r2SCAN meta-GGA run on ordered Mg0.25Zn0.75Se (space group P-43m, no. 215), K_Mg, alloy with an ordered atomic arrangement finished: Bader charge on K for defect charge state q = +1 = 0.80 e, Bader charge on K for defect charge state q = -1 = 0.76 e
r2SCAN meta-GGA run on zircon-type HfSiO4, K_Hf finished: Bader charge on K for defect charge state q = +1 = 0.81 e, Bader charge on K for defect charge state q = -3 = 0.81 e
r2SCAN+rVV10 run on 3R-MoS2 (space group R3m), interstitial K finished: Bader charge on K for defect charge state q = +1 = 0.72 e